First-principles data

We ran r²SCAN+rVV10 on the (110) face of realgar (arsenic monosulfide) (P2_1/c) and found that its γ_surf is 0.2 J m-2.
When the (10-1) surface of Pb15RhS32 (P1) is calculated with r²SCAN, the γ_surf is 0.3 J m-2.
When Ba24HgHf5O36 (10-11) (P-3) is calculated with r²SCAN, the γ_surf is 0.8 J m-2.
We ran r²SCAN on Y2Hf3N6 (110) (C2/m) and found that its γ_surf is 1.3 J m-2.